Task: estimate the r2SCAN + transition-state theory result for oxygen vacancy in low-density amorphous InGaZnO4 (4.75 g/cm³) (sample average) (remark: a learned potential made the glass; not checked against measurements).
Answer: log10 of the defect diffusion coefficient in cm²/s for charge state +2 at 100 °C -21.9, log10 of the defect diffusion coefficient in cm²/s for charge state +2 at 200 °C -17.6, log10 of the defect diffusion coefficient in cm²/s for charge state +2 at 300 °C -14.7 and log10 of the defect diffusion coefficient in cm²/s for charge state +2 at 400 °C -12.8

Q: What does PBEsol ΔSCF on r2SCAN+rVV10 geometries give for a Cl atom (in Cl3W; bonded to W, and to Ru of the surface) of reacted WCl5 (split into Cl3W (on Al and Ru) and 2 × Cl (on Al and Ru)) on bare RuAl(110) (coverage 1.00 per nm²) (remark: not checked against measurements; other products may be lower)?
A: The ΔBE(Cl 2p3/2) vs. Cl bonded to H in HCl(g) (adsorbate-free surface work function Φ added) is -3.82 eV.

Task: estimate the r2SCAN+rVV10 result for a surface Ru atom (bonded to 9 Ru, and to S of the adsorbate; 0.2 Å above the adsorbate-free surface's top heavy atom) beside reacted SF6 (split into F3S (on Ru) and 3 × F (on Ru)) on clean Ru(0001) surface (coverage 0.99 × 10¹⁴ cm⁻²) (remark: other products may be lower).
Answer: shortest Ru–Ru bond 2.74 Å, d_max(Ru–Ru) 2.77 Å and r(Ru_surf–S_ads) 2.01 Å

Task: estimate the PBEsol on r2SCAN+rVV10 geometries result for a free-standing (111) film of 5 cation layers cut from rhombohedral (R3) HfO2 (indexed on a 5.1 × 5.1 × 5.1 Å cell, with 1 × (F⁻ added on the positive face and O replaced by F on the negative face) per 44 Å² cell) (remark: not checked against measurements; it may have no barrier to the lower form; rough, as the bare film leaves this phase; only metastable).
Answer: per-pair energy of placing charges on the bare film's surfaces by reaction with HF and elimination of H2O (negative means energetically favourable) -2.245 eV

Task: estimate the PBEsol ΔSCF on r2SCAN+rVV10 geometries result for a surface Rh atom (bonded to 9 Rh, and to Cl of the adsorbate; level with the adsorbate-free surface's top heavy atom; one of 3 alike) beside reacted ClF3 (split into Cl (on Rh) and 3 × F (on Rh)) on clean Rh(111) surface (coverage 1.01 × 10¹⁴ cm⁻²) (remark: its lab check passed, but had no case like this; other products may be lower).
Answer: binding energy Eb of the rhodium 3d5/2 level with respect to the Fermi energy after calibration to one experimental line 306.86 eV and ΔBE(Rh 3d5/2) vs. the substrate peak -0.36 eV

Q: What does transition-state theory on optB88-vdW//r2SCAN+rVV10 give for the reaction HfCl4 → HfCl3* + Cl* at a full inhibitor layer of methanesulfonic acid (bound by MeSO3H → CH3SO3* + ½ H2; 5.4 per nm²) on bare Cu(111) (1.48 nm² cell, gas at 10 Pa) (remark: not checked against measurements; an inhibitor lifts off the surface, over an unknown barrier; from a constrained structure, not a true saddle; includes a rearrangement of the surface; the inhibitors move aside, over an unknown barrier; the reference layer relaxed to a lower form; the top may be a constrained point on the way into the layer; with estimated vibrations)?
A: The log10 of the site-normalized net reaction rate in s⁻¹ at 150 °C, with competing channels neglected is 4.2, the log10 of the site-normalized net reaction rate in s⁻¹ at 250 °C, with competing channels neglected is 4.1 and the log10 of the site-normalized net reaction rate in s⁻¹ at 350 °C, with competing channels neglected is 3.7.

Task: estimate the rev-vdW-DF2 result for the band of the antisymmetric C-H stretch of CH3 bonded to Si (6 modes per cell) at the reacting site after the step N-H* + SiMe3(NMe2) → N-SiMe3* + HNMe2 on α-cristobalite SiO2(101) with 4.9 NH2 per nm² (1.6 nm² cell) (remark: such values missed their lab check in r2SCAN+rVV10; one of several forms of this termination; the product may have lower forms).
Answer: mean harmonic wavenumber weighted by IR intensity 3008 cm-1

Task: estimate the PBE0-D3(BJ)//ωB97X-D3(BJ) result for the gas-phase dissociative ionization e⁻ + AlMe(NH2)2 → Al(NH2)2⁺ + CH3 + 2 e⁻ (remark: not checked against measurements).
Answer: thermochemical onset at 0 K 10.20 eV

Task: estimate the r²SCAN result for substitutional La on the Hf site in the Ti3AlC(001)/m-HfO2(001)/Ti3AlC(001) metal–insulator–metal stack (interface 1, 2.8 Å from the electrode's outer plane, site bound to 6 O, 7.5×10¹³ /cm²) (remark: one site in one model).
Answer: defect-to-electrode electron transfer (Bader charge analysis) -0.06, shortest bond distance from the La atom, to a neighboring O 2.28 Å and net Bader charge of the La atom 2.05 e

Task: estimate the ωB97M(2)//PBE0-D3(BJ) result for the gas-phase reaction Te(NHtBu)2 → Te(NHtBu) + NHtBu (remark: not checked against measurements).
Answer: DH_298 (bond dissociation enthalpy) 214.6 kJ/mol

Task: estimate the RPBE at r2SCAN's lattice result for a substitutional C impurity at the O site complexed with a substitutional C impurity at the O site (C_{O}–C_{O}) in beta-gallium oxide (charge -2, at a 3-fold site of O, Ci but nearly C2h symmetry, local vibrational mode: the highest of 3, shared by the defect's C and C) (remark: its lab check passed, but had no case like this).
Answer: wave number within the harmonic approximation 923 cm-1

Q: What does ωB97M-V//ωB97X-D3(BJ) give for electron-impact cracking of SiF(NH2)2 gas to SiF(NH2)⁺ + NH2 + 2e⁻ (remark: not checked against measurements)?
A: The thermochemical onset at 0 K is 11.71 eV.